Zr4CoNi [I422], (100) surface, 12.7 Å film; v2-sregTM; work function φ 3.02 eV
BaFeCoP₂ [I4̄m2]; DFT (LDA); DOS within ~0.4 eV of E_F 0.596 states/eV per atom
Ir2Ni3Pt9Ag2 [I4/mmm]; PET-OMat-S (machine-learned potential); transverse sound velocity v_t of the polycrystalline aggregate 2.026 km/s; Debye temperature from elastic constants 275.6 K
W₂MoS₄Te₂, neutral Mo-on-Te antisite (next to 1 Mo and 2 W) in a sheet, 27-atom cell; DFT-r2SCAN; distance between the outermost atomic planes 3.598 Å; mean outward displacement of first-shell atoms from the defect site -0.014 Å; displacement d_max of the most displaced host atom 0.164 Å
TaW7 [P-4m2]; DFT-r2SCAN; formation energy per atom 0.08 eV per atom
Ga3AlBAs5 [Cm], Sn substituting for Ga (site 2 of 3), 1 in 15; DFT-HSE06; calculated largest spacing between adjacent energy levels near the Fermi level 1.239 eV; calculated E_gap (HOMO-LUMO) 0.000 eV
SrCaPd₂CuGe₃ [P1]; optB86b-vdW; DOS within ~0.4 eV of E_F 0.548 states/eV per atom
Mg2PtAg3 [P2/m]; DFT-HSE06; DOS within ~0.4 eV of E_F 0.252 states/eV per atom
CeCo₃B₂ [P6/mmm], neutral Co-on-B antisite, 36-atom cell; DFT-PBEsol; DOS within ~0.4 eV of E_F 0.786 states/eV per atom
NaCrF6 [Fm-3m], (001) surface, 12.2 Å film; DFT-HSE06; maximum local spin moment 0.908 μB
CrGe₂F₆ [P1̄], neutral F vacancy (site 2 of 3), 36-atom cell; DFT-HSE06; calculated largest spacing between adjacent energy levels near the Fermi level 2.055 eV; calculated E_gap (HOMO-LUMO) 2.055 eV; total spin magnetic moment of the cell 15 μB; maximum local spin moment 3.353 μB
Y₄AsPSe₂ [P2/m], Sb at the P position, 1 in 4; DFT-r2SCAN; lattice parameter along the a axis 7.086 Å; b lattice parameter 4.092 Å; lattice parameter c 7.126 Å; average of the 6 shortest interatomic distances from the doping site 2.972 Å; relative change in volume per atom 1.873 %